## bare NiAl(110), surface Ni atom (bonded to H, 6 Al and 4 Ni, and to Al of the adsorbate; level with the adsorbate-free surface's top heavy atom) beside intact adsorbed AlHMe2, coverage 1.08 per nm²
r2SCAN ΔSCF on r2SCAN+rVV10 geometries results
remark: its lab check passed, but had no case like this; partly dissociated, with a bond stretched by over 18%
core-level Ni 2p3/2 binding energy (from the Fermi level, calibrated to one measured line): 853.27 eV
core-level Ni 2p3/2 binding-energy shift (relative to the substrate's own line): 0.40 eV
initial-state part of the Ni 2p3/2 shift (relative to the substrate's own line): 0.46 eV
final-state (screening) part of the Ni 2p3/2 shift (relative to the substrate's own line): -0.06 eV

## NiSi(010) (clean surface, Pnma indexing, b = shortest axis), surface Ni atom (bonded to 5 Si, and to Al of the adsorbate; 0.1 Å below the adsorbate-free surface's top heavy atom) beside reacted AlMe3 (split into C2H6Al (on Ni and Si) and CH3 (on Si)), θ = 0.89 nm⁻²
PBEsol ΔSCF on r2SCAN+rVV10 geometries results
remark: its lab check passed, but had no case like this; the thin slab distorts; the surface is metastable, as it has a lower form; its calibration, in a metal, may not carry over; other products may be lower
core-level Ni 2p3/2 binding energy (from the Fermi level, calibrated to one measured line): 853.10 eV